Simulation summary

BN (space group F-43m), nickel interstitial, +2 charge state with 2 unpaired e⁻, excluding scattering by free carriers
functional: HSE06 (partly with r2SCAN force constants) + T-matrix and Boltzmann transport
remark: the same calculation in r2SCAN missed its lab check on dopants that give free carriers; the defect's scattering is probably a little low; leaves out scattering by the defect's spin or reorientation; rough, as it's largely extrapolated to long waves
lattice thermal conductivity at 300 K for a defect concentration of 1 × 10²¹ cm⁻³: 82.8 W/m-K

gas-phase reaction CoCp(C2Me2)(CO) → CoCp(C2Me2) + CO, C2Me2: 2-butyne
functional: PBE0-D3(BJ)
r(Co-C), leaving ligand, reactant geometry: 1.717 angstrom
Wiberg-Mayer bond order to the leaving group (total): 0.99
compliance-based force constant of the bond that breaks: 333 N/m
sum of Bader atomic charges over the leaving ligand in the reactant: -0.20 e
electronic dissociation energy to unrelaxed fragments: 148 kJ mol⁻¹

gas-phase dissociative electron attachment e⁻ + ZrCl(NMe2) → Zr(NMe2)⁻ + Cl
functional: r2SCAN-D4//ωB97X-D3(BJ)
remark: not checked against measurements; a ground state's spin is unsure
thermodynamic threshold energy at 0 K: 4.92 eV

amorphous InGaZnO_x (In/Ga/Zn molar ratio 1/1/2), O atom (bonded to 1 Ga and 3 Zn; to 2 In and 2 Zn without the defect; 3.76 Å from the defect) at interstitial H (charge -1; as a hydroxyl; nearest metals In at 2.5 Å, In at 2.6 Å, In at 2.8 Å, Zn at 2.8 Å and Ga at 3.0 Å)
functional: HSE06 on r2SCAN geometries
remark: such values missed their lab check; a learned potential made the glass; metals trap two of the electrons, and in HSE06 such forms are almost never as stable as charge +1; includes a lasting rearrangement of the glass
electric quadrupole coupling constant C_Q of the O-17 nucleus: -2.70 MHz